Computed values

At the DFT (PBEsol) level, Ga₄AlP₄Sb in Imm2, orthorhombic shows a computed E_gap of 0.62 eV.
According to hybrid DFT (HSE06), AuCd5 in P-62m has a computed E_gap of 0.00 eV.